{"compound": "HfTaNb2W4", "space_group": "C2/m", "method": "r2SCAN", "mean distance from the Hf site to its 8 nearest neighbours [Å]": 2.829}
{"compound": "Sc2S2Se", "space_group": "R-3m", "method": "HSE06+D3(BJ)", "energy of formation [eV/atom]": -2.13}
{"compound": "KRbSn2O3", "space_group": "R-3m", "method": "MACE-MPA-0 (machine-learned potential)", "energy of formation [eV/atom]": -1.55}
{"compound": "Sr3LiPd3", "space_group": "Cmcm", "system": "+5.4% shear strain between [010] and [100]", "method": "HSE06", "calculated band gap [eV]": 0.00}